First-principles data

the reaction AlH(CH3)2* → Al(CH3)2* + H* on Al/Sc-terminated Al3Sc(111) precovered with 10.3 Sc per nm², 1.16 nm² cell by harmonic transition-state theory on rev-vdW-DF2 (remark: this method missed its lab check on clean surfaces' barriers) -> log10 of the reaction probability per collision from the gas (300 °C) 0.0
pristine (001) facet of monoclinic-phase HfO2, ordered monolayer of the carboxylic acid C7HF5O2 (R-COOH → RCOO* + H*, R = pentafluorophenyl, H* on a surface anion), 2.53 molecules/nm², 2 per cell by BEEF-vdW on rev-vdW-DF2 geometries (remark: not checked against measurements; the surface may rebuild to a lower form; includes a rearrangement of the surface) -> reaction energy per molecule (from the uncoated surface and the gas, negative if favourable) -2.46 eV
oxidation of the Ge–Ge bond in the germanium cluster model Ge(GeH3)2(OH)–GeH3 by peracetic acid in aqueous solution, +3 explicit H2O, 1 M etchant, 1-step oxidation by ωB97M-V/SMD//B3LYP-D4 (remark: this method missed its lab check; ωB97M-V's barriers for Ge and SiGe are far above those from measured etch rates) -> gas-phase electronic part of the Gibbs energy barrier at 25 °C 44.9 kJ/mol, continuum solvation part of the Gibbs energy barrier at 25 °C 15.7 kJ/mol, zero-point part of the Gibbs energy barrier at 25 °C 1.5 kJ/mol, thermal enthalpy part of the Gibbs energy barrier at 25 °C -0.1 kJ/mol
hafnium orthosilicate (HfSiO4) in I41/amd, no. 141, Fe_Hf center, charge -1, spin 5/2, about D2d symmetry, nucleus: O with 1 Si at 1.61 Å, 1 Hf at 2.06 Å and 1 Fe at 2.32 Å, 2.32 Å from the atom with the most spin, mean of 4 alike by HSE06 -> principal ¹⁷O hyperfine value (smallest in size) -3.46 MHz, principal ¹⁷O hyperfine value (middle in size) -3.83 MHz, principal ¹⁷O hyperfine value (largest in size) -11.6 MHz, core-polarization part of the isotropic ¹⁷O hyperfine coupling 1.68 MHz
additional sodium atom in the amorphous Y2O3 matrix, charge state q = +1, arithmetic mean over cells by DD-PBE0 on r2SCAN geometries (remark: not checked against measurements; a learned potential made the glass; a lower path may be missing) -> barrier to migrate 10 Å from its lowest site 3.32 eV
(101) surface of α-cristobalite SiO2 with a single-silanol density of 4.9 nm⁻², Br atom (in BrHOSb; bonded to Sb) of the adsorbed product of the step O-SbBr2* + H2O → O-SbBr(OH)* + HBr (earlier: SbBr3 binds at O-H and loses Br as HBr), coverage 0.61 × 10¹⁴ cm⁻² by HSE06 ΔSCF on r2SCAN+rVV10 geometries (remark: its lab check passed, but had no case like this; the product may have lower forms; less sure, as electrons probably drifted into a level that the hole pulls down) -> core-level Br 3d5/2 binding energy (from the vacuum level of the adsorbate-free surface, calibrated to one measured line) 75.72 eV
cleavage of CH3CH(CH3)NCCH2* into CH3C(CH3)NCCH2* and H* on Al/Cu-terminated η2-CuAl(001) (setting with b shortest and a longest) by harmonic transition-state theory on r2SCAN+rVV10//rev-vdW-DF2 (remark: the same calculation in rev-vdW-DF2 missed its lab check on barriers) -> log10 of the forward rate constant in s⁻¹ (200 °C) 4.1, log10 of the forward rate constant in s⁻¹ (300 °C) 5.7, log10 of the forward rate constant in s⁻¹ (400 °C) 6.9, log10 of the backward rate constant in s⁻¹ (300 °C, per site at unit coverages) 10.3, log10 of the reaction probability per collision from the gas (300 °C) 0.0
clean Si(001)-(2×1) surface, band of the As-H stretch of AsH2 bonded to Si (the higher in wavenumber of 2 such; one mode per cell) at the reacting site after the step AsH3(g) → AsH2* + H* (at the two atoms of one dimer (bare Si and bare C)), cell area 2.4 nm² by rev-vdW-DF2 (remark: the product may have lower forms) -> mean length of the stretching bonds 1.538 Å